{"formula": "CdIn2SiO6", "sg": "R3", "xc": "PET-OMAD-S (machine-learned potential)", "V/N [Å³ per atom]": 11.2}